Calculations on tetragonal Nb₂MoRh (P4/mmm) with DFT (r2SCAN) yield an occupation n_4d per Nb atom of 4.1, an occupied Nb 4d band centre relative to EF of -2.87 eV, an occupation n_4d per Mo atom of 5.3, an occupied Mo 4d band centre relative to EF of -2.45 eV, an occupation n_4d per Rh atom of 8.2 and an occupied Rh 4d band centre relative to EF of -3.57 eV.
With r2SCAN+rVV10, we obtain for Ba3Ag2As4 (C2/m) an occupation n_4p per As atom of 4.3 and an occupied As 4p band centre relative to EF of -2.38 eV.
Calculations on monoclinic CsBaAs₃ (C2/m) with r2SCAN+rVV10 yield an occupation n_5p per Cs atom of 5.9, a normalized first moment of the occupied Cs 5p projected density of states about the VBM of -9.69 eV, an occupation n_5p per Ba atom of 6.0, a normalized first moment of the occupied Ba 5p projected density of states about the VBM of -13.63 eV, an occupation n_4s per As atom of 1.7 and a normalized first moment of the occupied As 4s projected density of states about the VBM of -10.59 eV.
Calculations on tetragonal Y₂Pt₄GaGe₃ (P-4m2) with DFT (r2SCAN) yield an occupation n_4p per Ga atom of 2.3, an occupied Ga 4p band centre relative to EF of -3.87 eV, an occupation n_4s per Ge atom of 1.4, an occupied Ge 4s band centre relative to EF of -9.69 eV, an occupation n_4p per Ge atom of 2.9 and an occupied Ge 4p band centre relative to EF of -4.19 eV.
Calculations on hexagonal W₂MoS₆ (P-6m2) with r2SCAN+rVV10 yield an occupation n_5d per W atom of 4.9, an occupation n_4d per Mo atom of 5.1, a normalized first moment of the occupied Mo 4d projected density of states about the VBM of -3.73 eV, an occupation n_3p per S atom of 4.3 and a normalized first moment of the occupied S 3p projected density of states about the VBM of -4.05 eV.
Calculations on orthorhombic RbYAuTe₃ (Cmcm) with r2SCAN+rVV10 yield an occupation n_4p per Rb atom of 6.0, an occupied Rb 4p band centre relative to EF of -11.06 eV, an occupation n_4d per Y atom of 2.0, an occupation n_5d per Au atom of 9.7, an occupied Au 5d band centre relative to EF of -3.97 eV and an occupation n_5s per Te atom of 1.8.
Calculations on orthorhombic Ti₄VB₆ (Cmmm) with DFT (r2SCAN) yield an occupation n_3d per Ti atom of 2.9, an occupied Ti 3d band centre relative to EF of -1.81 eV, an occupation n_3d per V atom of 3.8, an occupied V 3d band centre relative to EF of -2.66 eV, an occupation n_2p per B atom of 2.6 and an occupied B 2p band centre relative to EF of -4.12 eV.
Calculations on rhombohedral K₆AmO₆ (R-3) with DFT (r2SCAN) yield an occupation n_3p per K atom of 5.9, a normalized first moment of the occupied K 3p projected density of states about the VBM of -13.36 eV, an occupation n_6d per Am atom of 1.6, a normalized first moment of the occupied Am 6d projected density of states about the VBM of -2.79 eV, an occupation n_5f per Am atom of 5.7 and a normalized first moment of the occupied Am 5f projected density of states about the VBM of -1.71 eV.